Simulation summary

At the GFN1-xTB (tight binding) level, a neutral Se monovacancy (VSe) (next to 2 Mo and 1 W) in ordered W0.25Mo0.75S1.25Se0.75 (space group No. 6) (24-atom simulation cell) (remark: doubtful: it relaxed to a cell whose proportions differ from the given one's by over 8%) shows a calculated widest gap near the Fermi level of 0.515 eV and a calculated gap between filled and empty levels of 0.515 eV.